Simulation summary

Compound, System, Functional, Remark, Result
"β-Si3N4(0001) (NH2: 6.0 nm⁻², NH: 6.0 nm⁻²)", "band of the N-N stretch of NH2 bonded to N (one mode per cell) at the reacting site after the step N-MoF5* + N2H4 → N-MoF4(NHNH2)* + HF (earlier: MoF6 binds at N-H and loses F as HF; one surface proton had also moved), 1.5 nm² cell", r²SCAN+rVV10, the product may have lower forms, mean bond distance of the stretching bonds 1.379 Å; Cartesian IFC between the bonded atoms in the bond direction 26.5 eV/Å²; relative contribution of the named vibration to the band 76 %
otherwise H-passivated (110) surface of Si, "band of the Si-H stretch of SiH bonded to Ge and two Si (one mode per cell) beside the reacting site before the step SiH3CH3(g) → SiH2CH3* + H* (at two bonded surface atoms (bare Ge and bare Ge)), 1.3 nm² cell", r²SCAN+rVV10, -, mean bond distance of the stretching bonds 1.497 Å; Cartesian IFC between the bonded atoms in the bond direction 15.6 eV/Å²
Ru(0001) with no preadsorbed species, "band of the symmetric Ru-Si stretch of Si bonded to two C and three Ru (mixed with the motion of the slab's own bonds; one mode per cell) at the reacting site after the step SiMe3* → SiMe2* + Me* (earlier: SiMe3(NMe2) dissociates at its bond to NMe2), 1.0 nm² cell", r²SCAN+rVV10, the product may have lower forms, mean bond distance of the stretching bonds 2.401 Å; Cartesian IFC between the bonded atoms in the bond direction 6.0 eV/Å²; relative contribution of the named vibration to the band 37 %
α-cristobalite SiO2(101) slab bearing 4.9 single silanols (≡Si-OH) per square nanometer of surface, "band of the symmetric C-H stretch of CH2 bonded to two C (one mode per cell) at the reacting site after the step Ru(chd)(CO)3 → Ru(chd)(CO)2* + CO (chd = 1,3-cyclohexadiene), 1.6 nm² cell", DFT (PBEsol), the product may have lower forms, mean bond distance of the stretching bonds 1.108 Å
"hydroxylated MgO(111), with 13.1 bridging OH per nm²", "band of the antisymmetric Mg-O stretch of O bonded to Hf and three Mg (one mode per cell) at the reacting site after the step O-H* + Hf(NMe2)4 → O-Hf(NMe2)3* + HNMe2, 0.9 nm² cell", rev-vdW-DF2, the product may have lower forms, mean bond distance of the stretching bonds 2.031 Å
Rh(111) with no preadsorbed species, "band of the C-H stretch of CH bonded to two C and Rh (the higher in wavenumber of 2 such; 4 modes per cell) at the reacting site after the step RuCp2 → Ru(C5H5)* + C5H5*, 1.0 nm² cell", r²SCAN+rVV10, the product may have lower forms, mean bond distance of the stretching bonds 1.085 Å; Cartesian IFC between the bonded atoms in the bond direction 32.5 eV/Å²
(2×1)-reconstructed Ge(100) surface with each dimer capped by one SH and one H and all SH on the same side of the row, "band of the S-H stretch of weakly hydrogen-bonded SH bonded to Ge (2 modes per cell) at the reacting site before the step S-H* + MoO2Cl2 → S-MoO2Cl* + HCl, 1.3 nm² cell", DFT (PBEsol), -, mean bond distance of the stretching bonds 1.365 Å
"OH-covered monoclinic HfO2(-111) (2.3 terminal OH nm⁻², 2.3 bridging OH nm⁻²)", "band of the C-C stretch of CH bonded to two C and Ru (the lower in wavenumber of 2 such; one mode per cell) at the reacting site after the step O-H* + RuCp2 → O-Ru(C5H5)* + CpH, 1.3 nm² cell", rev-vdW-DF2, the product may have lower forms, mean bond distance of the stretching bonds 1.438 Å
TiN(111) terminated with a complete NH layer continuing the N sublattice, "band of the antisymmetric Ti-N stretch of NH bonded to three Ti (mixed with the antisymmetric Ti-N stretch of N bonded to Mo and three Ti; 13 modes per cell) at the reacting site after the step N-H* + MoO2Cl2 → N-MoO2Cl* + HCl, 0.9 nm² cell", r²SCAN+rVV10, an idealized termination; the product may have lower forms, mean bond distance of the stretching bonds 2.022 Å; Cartesian IFC between the bonded atoms in the bond direction 4.1 eV/Å²
"fluorinated β-Ga2O3(010), with 2.9 terminal F and 8.7 bridging F per nm²", "band of the antisymmetric Ga-F stretch of F bonded to two Ga (4 modes per cell), 1.4 nm² cell", DFT (PBEsol), -, mean bond distance of the stretching bonds 1.852 Å
Mo(110) with no preadsorbed species, "band of the antisymmetric C-H stretch of CH3 bonded to C (4 modes per cell) at the reacting site after the step Ru(dmbd)(CO)3 → Ru(dmbd)(CO)2* + CO* (dmbd = 2,3-dimethylbutadiene), 1.1 nm² cell", rev-vdW-DF2, the product may have lower forms, mean bond distance of the stretching bonds 1.102 Å
amorphous InGaZnO4 with 6.9 OH/nm², "band of the O-H stretch of hydrogen-bonded OH bonded to Ga and In (one mode per cell) at the reacting site after the step O-H* + HfCl4 → O-HfCl3* + HCl, 1.2 nm² cell", DFT (PBEsol), "one small patch, and a learned potential made the glass; the product may have lower forms", mean bond distance of the stretching bonds 1.010 Å
hydroxylated monoclinic ZrO2(001) (bridging OH density 7.5 nm⁻²), "band of the O-H stretch of hydrogen-bonded OH bonded to two Zr (one mode per cell) at the reacting site after the step O-H* + HfCl4 → O-HfCl3* + HCl, 1.1 nm² cell", r²SCAN+rVV10, the product may have lower forms, mean bond distance of the stretching bonds 0.990 Å; Cartesian IFC between the bonded atoms in the bond direction 36.6 eV/Å²; H···O H-bond distance 1.81 Å
bare InAs(110), "band of the symmetric C-H stretch of CH3 bonded to N (one mode per cell) at the reacting site after the step SiMe3(NMe2) → SiMe3* + NMe2*, 1.6 nm² cell", rev-vdW-DF2, the product may have lower forms, mean bond distance of the stretching bonds 1.115 Å
hydroxylated α-Al2O3(0001) with a bridging OH density of 15.3 nm⁻², "band of the Mo-F stretch of F bonded to Mo (mixed with the Al-O stretch of OH bonded to two Al; the lower in wavenumber of 2 such; one mode per cell) at the reacting site before the step O-H* + O-MoF5* → (O)2MoF4* + HF (earlier: MoF6 binds at O-H and loses F as HF), 1.4 nm² cell", DFT (PBEsol), -, mean bond distance of the stretching bonds 1.896 Å
Al(111) with no preadsorbed species, "band of the C-C stretch of CH bonded to two C (mixed with the bend of CH bonded to Al and two C; bend of CH bonded to two C and Ru; the 4th highest in wavenumber of 4 such; one mode per cell) at the reacting site after the step RuCp2 → Ru(C5H5)* + C5H5*, 1.1 nm² cell", r²SCAN+rVV10, the product may have lower forms, mean bond distance of the stretching bonds 1.420 Å; Cartesian IFC between the bonded atoms in the bond direction 27.6 eV/Å²; relative contribution of the named vibration to the band 26 %
GaN(10-10) with all Ga on-top sites singly occupied by NH2 and all N on-top sites by H, "band of the Ga-N stretch of NH2 bonded to Ga (4 modes per cell) at the reacting site before the step N-H* + HfCl4 → N-HfCl3* + HCl, 1.0 nm² cell", rev-vdW-DF2, -, mean bond distance of the stretching bonds 1.904 Å
(0001)-oriented SiC (4H polytype) with one hydrogen atom bonded to each uppermost silicon atom, "band of the symmetric N-C stretch of CH3 bonded to N (mixed with the rock of CH3 bonded to N; 3 modes per cell) at the reacting site after the step Si-H* + Hf(NMe2)4 → Si-Hf(NMe2)3* + HNMe2, 1.0 nm² cell", rev-vdW-DF2, the product may have lower forms, mean bond distance of the stretching bonds 1.458 Å
"hydroxylated bixbyite In2O3(111), with 3.4 bridging OH per nm²", "band of the symmetric Hf-Cl stretch of Cl bonded to Hf (mixed with the antisymmetric In-O stretch of OH bonded to three In; one mode per cell) at the reacting site after the step O-H* + HfCl4 → O-HfCl3* + HCl, 1.8 nm² cell", rev-vdW-DF2, the product may have lower forms, mean bond distance of the stretching bonds 2.407 Å